First-principles data

Boltzmann equation in r2SCAN+rVV10 predicts that Ge2Te3 (No. 5) (temperature: 300) (remark: relaxed again to a volume 8% larger than its try's) has an orientation-averaged phonon thermal conductivity at 300 K from r²SCAN Boltzmann transport calculations of 0.48 W/m-K, a minimum over directions of the lattice thermal conductivity (LTC) at 300 K using r²SCAN with a dispersion correction of 0.332 W/m-K, a lattice thermal conductivity anisotropy ratio κ_max/κ_min at 300 K (BTE, r2SCAN) of 1.70, a mean phonon Γ/ω (r2SCAN+vdW, 300 K) of 2.5 % and a wave-like tunneling fraction of the lattice thermal conductivity at 300 K from the Boltzmann transport equation with r2SCAN of 12.51 %.

r²SCAN predicts that Ca3N3V (No. 63) (remark: without LO-TO splitting) has a highest-frequency Γ mode without LO–TO splitting of 776 cm-1.

HSE gives KSe4Tb (No. 125) (remark: 4f levels left out) a calculated E_g (direct) of 2.20 eV.

r2SCAN+rVV10 predicts that As2SY3 (No. 71) has a calculated electronic band gap of 0.00 eV.